ditantalum silicide (P-3m1), biaxial ε_∥ = -3%, (10-10) plane; r²SCAN+rVV10; V/N: 17 A^3/atom